First-principles data

r²SCAN gives Zr6AsSe2 (Pnnm) a formation energy per atom of -1.08 eV atom⁻¹.